Calculated properties

CrFeO3 [Pna2_1, No. 33]
functional: r2SCAN+U
bulk modulus K: 187 GPa

ZnAlSbTe [Pmm2]
functional: DFT-HSE06
calculated band gap Eg: 1.34 eV